Simulation summary

r²SCAN+SOC run on Bi2O5Sr2 (#14), Cd_Bi, substitution level 1/8 (remark: doubtful: it includes the strain energy of another functional's geometry) finished: energy of substitution = 1.70 eV
vdW-DF3-opt1 run on AuCa2Si3Zn4 (#115), Au_i^0, simulation box of 30 atoms finished: N(E) within ~0.4 eV of EF = 0.235 states/eV per atom